Calculated properties

formula  space group  theory  result
Ga$_{2}$MgBe$_{9}$  P$\bar{6}$2m, No. 189  PET-OMAD-S (machine-learned potential)  G$_{H}$ 25.99 GPa; Young's modulus (Voigt–Reuss–Hill average) 70.73 GPa; largest normal-mode wavenumber at the simulation cell's Brillouin-zone center 573.7 cm^-1
HfGeSi$_{4}$N$_{8}$  Pm, No. 6  GFN1-xTB (tight binding)  G$_{H}$ 41.25 GPa; Young's modulus (Voigt–Reuss–Hill average) 111.6 GPa; largest normal-mode wavenumber at the simulation cell's Brillouin-zone center 983.2 cm^-1; Poisson's ratio ν$_{H}$ in the Hill approximation 0.352; polycrystalline longitudinal sound velocity 6.251 km s⁻¹; transverse sound velocity v$_{t}$ of the polycrystalline aggregate 2.985 km s⁻¹